DFT results

Formula & Symmetry & Method & Remark & Result \\
\hline
Ta$_3$TiCo$_2$ & Fmm2, orthorhombic & HSE & - & calculated energy gap 0.0 eV \\
CdAl$_2$GeSbAs$_3$ & Cm, monoclinic & r²SCAN & doubtful & average electron effective mass 0.17 m_0 \\